{"compound": "clean Cu2O(111) surface", "system": "ordered monolayer of the carboxylic acid C13H23F3O2 (R-COOH → RCOO* + H*, R = 12,12,12-trifluorododecyl, H* on a surface anion), packing density 3.23 molecules/nm², 1 per supercell", "method": "rev-vdW-DF2", "remark": "this kind of calculation missed its lab check; such tilts were far too large; a non-stoichiometric surface may be more stable; protons moved, so the layer isn't quite the equation's product; includes a rearrangement of the surface", "tilt of the tails from the surface normal [degrees]": 53}
{"compound": "clean Cu(111)", "system": "ordered monolayer of the amine C18H39N (R-NH2 → RNH2*, R = octadecyl), packing density 4.55 molecules/nm², 1 per supercell", "method": "rev-vdW-DF2", "remark": "this kind of calculation missed its lab check; such tilts were far too large", "tilt of the tails from the surface normal [degrees]": 38}
{"compound": "bare monoclinic HfO2(-111)", "system": "ordered monolayer of the thiol C18H38S (R-SH → RS* + H*, R = octadecyl, H* on a surface anion), 2.29 molecules per nm², 1 per cell", "method": "rev-vdW-DF2", "remark": "this kind of calculation missed its lab check; such tilts were far too large", "tilt of the tails from the surface normal [degrees]": 66}
{"compound": "clean (0001) facet of α-phase Al2O3", "system": "ordered monolayer of the amine C12H27N (R-NH2 → RNH2*, R = dodecyl), packing density 5.11 molecules/nm², 1 per supercell", "method": "rev-vdW-DF2", "remark": "this kind of calculation missed its lab check; such tilts were far too large", "tilt of the tails from the surface normal [degrees]": 32}